{"compound": "Ba2FeOsO6", "space_group": "R-3m", "method": "HSE06", "magnitude of the largest Fe magnetic moment within atomic spheres [μB]": 3.92, "magnitude of the largest Os magnetic moment within atomic spheres [μB]": 1.36}